Task: estimate the r2SCAN+rVV10 with HSE06 band edges result for the Sb(0001)/monolayer Bi2Te3 junction (remark: this method failed a lab check: a barrier's change between two contacts, against spectra).
Answer: hole barrier height 1.28 eV